Calculated properties

In1 N2 Sc1 [R-3m] | LDA | C13: 112.1 GPa | C33: 376.5 GPa | C44: 90.05 GPa | Poisson's ratio (Voigt–Reuss–Hill average): 0.266 | longitudinal wave velocity of the polycrystalline aggregate: 7.372 km/s | isotropic aggregate VS: 4.160 km/s
I2 S1 [P4₂/mnm], in the unit cell of SeI₂ | LDA | C13: 1.26 GPa | C33: 51.82 GPa | C44: 0.64 GPa | Poisson's ratio (Voigt–Reuss–Hill average): 0.290
Al3 In1 O6 [R3] | r2SCAN | C13: 113.8 GPa | C33: 382.3 GPa | C44: 110.5 GPa | Poisson's ratio (Voigt–Reuss–Hill average): 0.268 | longitudinal wave velocity of the polycrystalline aggregate: 8.716 km/s | isotropic aggregate VS: 4.909 km/s
S1 Te1 Zn2 [R3m] | RPBE | C13: 29.61 GPa | C33: 96.53 GPa | C44: 20.09 GPa | Poisson's ratio (Voigt–Reuss–Hill average): 0.300 | longitudinal wave velocity of the polycrystalline aggregate: 4.181 km/s | isotropic aggregate VS: 2.233 km/s